compound, space group, system, method, remark, result
PdFe, "R3̄m, No. 166", -, PET-OMat-S (machine-learned potential), -, bulk modulus 159 GPa
LuAP, "Imma, No. 74", -, SevenNet-0 (machine-learned potential), -, volume 10 Å³/atom
AlB₃N₂P₂, -, 2D sheet, HSE, -, ionization potential 5.9 eV
Li₂GaAlGe₂, "P4̄m2, No. 115", -, PET-OMat-S (machine-learned potential), -, volume 18 Å³/atom
WGeSi, I4mm, "-3% biaxial strain in the (001) plane, other dimensions held", TPSS, -, density of states within about 0.2 eV of the Fermi level 0.150 states/eV per atom; mean Fermi velocity 5.527 10⁵ m/s
TiTaO4, P-421m, -2.25% biaxial strain in the (001) plane, r²SCAN, -, "largest spin moment on one atom 0.814 μB; energy relative to the unstrained cell 13.88 meV/atom; mean in-plane stress, positive in tension -8.552 GPa"
strontium aluminum niobate, "P4/mmm, No. 123", in the Sr₂FeNbO₆ lattice, HSE, -, calculated smallest direct gap 2.407 eV
BaBiO₂Cl, "Cmcm, No. 63", -, PET-MAD-S 1.6 (machine-learned potential), -, bulk modulus 41 GPa
MgZnGe₂O₆, "R3, No. 146", +2% isotropic strain within the (0001) plane, GGA-PBEsol, -, volume 10 Å³/atom
Rb₂Fe₂Ge₂O₇, "Cm, No. 8", -, PBE+U, -, formation energy -1.9 eV/atom
La3ScIn4, I4mm, -, WC, -, density of states at the Fermi level 1.055 states/eV per atom
NbIrSi, "Pnma, No. 62", -, r²SCAN, -, density of states within about 0.4 eV of the Fermi level 0.330 states/eV per atom
Ga2AlNP2, Imm2, at 20 GPa, GGA-PBEsol, -, calculated band gap 0.5 eV
Cr₂CN, "R3̄m, No. 166", "AFM, alternating (112̄0) planes", LDA, -, magnetic moment 0.0 μB/atom
Sr3SnTiO7, I4mm, -, r²SCAN, doubtful: it includes the strain energy of another functional's geometry, formation energy -3.0 eV/atom
Ti₂N₂O, "Cmc2₁, No. 36", -2% isotropic strain within the (100) plane, r²SCAN, -, electron effective mass 0.99 m_e